First-principles data

| Crystal | Symmetry | Case | Method | Remark | Result |
|---|---|---|---|---|---|
| Au$_2$SbS$_2$ | No. 12 | n-type conduction | r2SCAN with spin–orbit coupling | The undoped crystal's own electrons and holes change the coefficient by 10 μV/K or more up to 10¹⁹ per cm³ at 900 K, and the second set's often at heavier doping and lower temperature too. Those values hang on the gap, and on giving electrons and holes the same relaxation time. r2SCAN usually makes a gap too narrow. HSE06 gives these bands a gap of 1.18 eV | peak thermoelectric power factor per relaxation time at 300 K 9.9 ×10¹⁰ W/(m K² s); peak thermoelectric power factor per relaxation time at 600 K 19 ×10¹⁰ W/(m K² s); peak thermoelectric power factor per relaxation time at 900 K 29 ×10¹⁰ W/(m K² s) |
| BeAl$_2$SiN$_4$ | No. 121 | - | r2SCAN meta-GGA | - | root-mean-square displacement of beryllium along the c axis at 298 K 0.068 Å; rms displacement of Be perpendicular to c at 298 K 0.071 Å; root-mean-square displacement of aluminum along the c axis at 298 K 0.054 Å; rms displacement of Al perpendicular to c at 298 K 0.053 Å; root-mean-square displacement of silicon along the c axis at 298 K 0.048 Å; rms displacement of Si perpendicular to c at 298 K 0.050 Å |